Computed values

monoclinic ordered Hf₀.₅Zr₀.₅O₂ (P2₁), W in an interstitial position, ordered alloy; DFT (r2SCAN) (remark: this charge state isn't settled); shortest W–O separation, defect charge +6 1.82 Å; shortest W–O separation, defect charge +5 1.86 Å; shortest W–O separation, defect charge +4 1.94 Å; shortest W–O separation, defect charge +2 2.04 Å; shortest W–O separation, defect charge +1 2.09 Å; shortest W–O separation, defect charge 0 2.09 Å
ferroelectric orthorhombic hafnium dioxide, W incorporated on the Hf sublattice; DD-RSH-CAM; shortest W–O separation, defect charge -1 2.07 Å; Δr(W) from the lattice site, q = -1 0.29 Å; shortest W–O separation, defect charge -3 2.02 Å; Δr(W) from the lattice site, q = -3 0.70 Å; shortest W–O separation, defect charge -4 2.01 Å; Δr(W) from the lattice site, q = -4 0.74 Å
ferroelectric lithium metatantalate, W incorporated on the Li sublattice; DD-RSH-CAM; shortest W–O separation, defect charge +5 1.82 Å; Δr(W) from the lattice site, q = +5 0.16 Å; shortest W–O separation, defect charge +4 1.83 Å; Δr(W) from the lattice site, q = +4 0.19 Å; shortest W–O separation, defect charge +3 1.96 Å; Δr(W) from the lattice site, q = +3 0.21 Å
hexagonal La2O3 (P-3m1), interstitial W; hybrid DFT (HSE06); shortest W–O separation, defect charge +6 1.92 Å; shortest W–O separation, defect charge +4 2.08 Å; shortest W–O separation, defect charge +2 2.21 Å; shortest W–O separation, defect charge +1 2.23 Å; shortest W–O separation, defect charge 0 2.26 Å